compound; symmetry; case; functional; remark; result
Ba1 Fe1 Np1 O5; C2/c; -; DFT-HSE06; -; calculated least direct gap 2.11 eV
Cu3 S8 Sn3; R-3m; -; DFT-r2SCAN; -; "magnetisation 0.042 T; spin polarisation at Fermi level -100 %"
Ba3TiNb4O15; Pc; -; DFT-r2SCAN; -; "electron mass (along a) 0.56 m_e; electron mass (along c) 4.7 m_e; electron mass (along b) 6.4 m_e"
Yb3CoSn6; Cmcm; -; DFT-r2SCAN; -; resistivity times mean free path along worst axis 37.5 ×10⁻¹⁶ Ω m²
Ir1 Nb1 Ni1; P6_3/mmc; -; DFT-r2SCAN; -; "absorption of a small sphere in water (400 to 700 nm) 7.0 μm²/μm³; absorption of a small sphere in water (700 to 1350 nm) 3.8 μm²/μm³"
Al1 H6 Na2 Rb1; R3; -; DFT-HSE06; -; "calculated least direct gap 4.18 eV; calculated band gap with spin-orbit coupling 3.67 eV"
Pt6 Sc5 Y1; Cmmm; -; DFT-r2SCAN; -; "plasma frequency 6.24 eV; rms Fermi velocity 7.11 ×10⁵ m/s; resistivity times mean free path 9.25 ×10⁻¹⁶ Ω m²; lowest plasma frequency 6.11 eV; highest plasma frequency 6.43 eV; resistivity times mean free path along best axis 8.88 ×10⁻¹⁶ Ω m²"
Nb5C2; C2/c; -; DFT-r2SCAN; -; "field gradient Vzz (C) 0.37 ×10²¹ V/m²; field gradient's asymmetry (C) 0.91"
Ge2 Ir1 La5; Pbam; 193Ir Mössbauer resonance; DFT-r2SCAN; -; isomer shift against Ir metal (Ir) 3.17 mm/s
Nb1 Rh2; Cmmm; -; DFT-r2SCAN; -; "shear modulus 107 GPa; Young's modulus 283 GPa; Poisson ratio 0.32; density 11.1 g/cm³; hydrostatic bulk modulus 256 GPa; universal anisotropy index 0.51"
Sc4COS2; P2/m; -; DFT-r2SCAN; -; calculated band gap 0.0 eV
Ge4 Pt1 Rh2; C2/m; -; DFT-r2SCAN; -; "mean Bader basin volume (Rh) 16.8 Å³; mean Bader basin volume (Pt) 20.1 Å³; mean Bader basin volume (Ge) 15.3 Å³"
La2 Si2 Zn1; C2/m; -; DFT-r2SCAN; -; formation energy -0.7 eV/atom
Ce1 K2 Sc1 Se4; P2/m; -; r2SCAN+rVV10; -; "electron density of states mass 0.83 m_e; effective density of conduction states at 300 K 1.9e+19 per cm³; distance to the next conduction band of its spin 0.10 eV; distance to the conduction bottom of the other spin 0.05 eV; hole density of states mass 14 m_e; effective density of valence states at 300 K 1.4e+21 per cm³"
Co1 Ni14 Pd1; Amm2; -; DFT-r2SCAN; -; magnetic moment 0.8 μB/atom
Li1 Rb3 Se8 U3; R-3m; -; r2SCAN+rVV10; -; "electron density of states mass 6.8 m_e; effective density of conduction states at 300 K 4.5e+20 per cm³; distance to the next conduction band of its spin 0.02 eV; distance to the conduction bottom of the other spin 0.97 eV; hole mass 5.5 m_e; hole density of states mass 6.0 m_e"
ordered Ti3In0.5Ga0.5; Pm-3; -; DFT-r2SCAN; -; "electrons per atom (filled shells, Ga 4s) 1.2; band centre from the Fermi level (filled shells, Ga 4s) -6.89 eV; electrons per atom (filled shells, Ga 4p) 2.8; band centre from the Fermi level (filled shells, Ga 4p) -2.45 eV"
Ag5 Cu2 F12; C2/m; -; DFT-r2SCAN; -; elastic constant (C46) 4.9 GPa
Ba5 O4; I4/m; -; r2SCAN+rVV10; -; resistivity times mean free path along worst axis 50.8 ×10⁻¹⁶ Ω m²
Be2 F5 Tl1; C2/c; -; DFT-r2SCAN; -; electron effective mass 0.74 m_e
Cu2FeGeS4; Pmn21; -; DFT-r2SCAN; -; "elastic constant (C11) 135 GPa; elastic constant (C12) 58.4 GPa; elastic constant (C13) 47.7 GPa; elastic constant (C22) 126 GPa; elastic constant (C23) 49.9 GPa; elastic constant (C33) 159 GPa"
Au3 Sb2; P-3m1; -; DFT-r2SCAN; -; "field gradient Vzz (Sb) -2.51 ×10²¹ V/m²; field gradient's asymmetry (Sb) 0.00; quadrupole coupling size (Sb) 32.9 MHz; highest NQR line (Sb) 9.88 MHz"
C1 N3 Zr4; Pm-3m; -; DFT-r2SCAN; -; bulk modulus 256 GPa
Co1 Mn2 O6; P-31m; -; r2SCAN + SOC; -; "magnetic anisotropy constant 0.40 MJ/m³; magnetic anisotropy energy 0.076 meV per magnetic atom; magnetic anisotropy field 1.1 T; magnetic hardness parameter 0.80; bound on the energy product 154 kJ/m³; spin magnetisation 0.88 T"
Cu1 Pd2 Sc4; R-3m; -; DFT-r2SCAN; -; "field gradient Vzz (Pd) 0.47 ×10²¹ V/m²; field gradient's asymmetry (Pd) 0.00; quadrupole coupling size (Pd) 7.44 MHz; highest NQR line (Pd) 2.23 MHz; field gradient Vzz (Cu) 0.22 ×10²¹ V/m²; field gradient's asymmetry (Cu) 0.00"
Ca2LaPt3; Cmmm; -; DFT-r2SCAN; -; "states at the Fermi level per eV per atom of its element (Ca 3d) 0.23; states at the Fermi level per eV per atom of its element (La 5d) 0.58; states at the Fermi level per eV per atom of its element (La 4f) 0.042; states at the Fermi level per eV per atom of its element (Pt 5d) 0.11"
Ba1 Sn2 Te3; Pmc2_1; 119Sn Mössbauer resonance; r2SCAN+rVV10; -; mean isomer shift against CaSnO3 or SnO2 3.38 mm/s
Al3 Co4 Mn1; Pmmm; -; DFT-r2SCAN; -; bulk modulus 171 GPa
B4 Cu1 Pd12; Im-3; -; DFT-r2SCAN; -; "colour CIELAB (L*) 80; colour CIELAB (a*) -3; colour CIELAB (b*) 9; colour CIELAB (C*) 10"
Rb2K2F5; Cmce; -; DFT-r2SCAN; -; states at the Fermi level 1.17 per eV per atom
K2 Tb1 Te4 Y1; P2/m; -; r2SCAN+rVV10 shifted to the HSE06 gap; 4f levels left out; "calculated onset above band gap 0.94 eV; onset of direct absorption at 10 per μm 2.93 eV; direct absorption at 589 nm 0.0085 per μm; efficiency of an ideal solar cell 0.5 μm thick by direct absorption 4.2 %"
Cs2Zn(SO4)2·6H2O; P21/c; -; DFT-r2SCAN; -; calculated least direct gap 5.57 eV